Computed values

| compound | system | functional | remark | result |
|---|---|---|---|---|
| free-standing Hf₀.₅Zr₀.₅O₂ slab (parent phase: antipolar orthorhombic Pbca, orientation: (100), cation layers: 6) | indexed on a 10.0 × 5.2 × 5.1 Å cell, Hf and Zr in alternate planes, 2×1 cell, bare | r2SCAN+rVV10 | not checked against measurements | mean bond length of O bound to 2 cations (at the surface) 1.97 Å; mean Bader charge of O bound to 2 cations (at the surface) -1.22 e; mean bond length of O bound to 3 cations (at the surface) 2.12 Å; mean Bader charge of O bound to 3 cations (at the surface) -1.35 e; mean bond length of O bound to 4 cations (at the surface) 2.22 Å; mean Bader charge of O bound to 4 cations (at the surface) -1.37 e |
| freestanding HfO₂ membrane with (011) faces and 8 cation layers, derived from the monoclinic P21/c polymorph | at -3% biaxial strain, bare | r2SCAN+rVV10 | not checked against measurements | mean bond length of O bound to 2 cations (at the surface) 1.98 Å; mean Bader charge of O bound to 2 cations (at the surface) -1.24 e; mean bond length of O bound to 3 cations (at the surface) 2.10 Å; mean Bader charge of O bound to 3 cations (at the surface) -1.31 e |